HSE06 predicts that Ba4Ga (No. 87) has a ΔH_f of -0.18 eV per atom.
r2SCAN+D4 predicts that 8H-ZnS (No. 186) ((11-20)-plane biaxial strain: -2.4%) has a calculated minimum direct band gap of 2.699 eV. When unstrained ZnS (8H, P63mc) is measured, the band gap is 3.83 eV.
r2SCAN gives KLa2NbO6 (No. 146) a strong-absorption onset (α = 10 μm⁻¹) of 4.500 eV, a reflectivity R(λ = 589 nm) of 12.78 %, a refractive index at 589 nm of 2.113, a k (589 nm) of 0.000, a refractive index at 193 nm of 2.261 and a k (193 nm) of 0.993.
GW (G0W0 from HSE06) gives Cs2AgBiCl6 double perovskite (No. 225) a calculated minimum direct band gap of 4.665 eV.
r2SCAN+D3(BJ) predicts that C4H8N10O8 (P-1) (-0.8% biaxial strain in the (010) plane) (remark: doubtful) has an effective mass of electrons of 4.40 mₑ.
TASK predicts that Na3P (No. 221) has an effective mass of electrons of 0.35 mₑ.
rev-vdW-DF2 gives Bi2OS2 (No. 129) ((001)-plane biaxial strain: -2.25%) an average volume per atom of 21.5 Å3/atom.
MACE-MPA-0 (machine-learned potential) gives ZrVFe2Ir2Ga2 (P-4m2) (remark: without LO-TO splitting) a highest-frequency Γ mode without LO–TO splitting of 215 1/cm.